Calculated properties

Mn at the Σ17 (410)[001] symmetric tilt grain boundary in fcc Cu, substituting for Cu 1.9 Å from the boundary plane, one solute atom per 0.79 nm²; r2SCAN (remark: this method missed its lab check); solute binding energy relative to a substitutional site in bulk Cu, negative if bound: -0.02 eV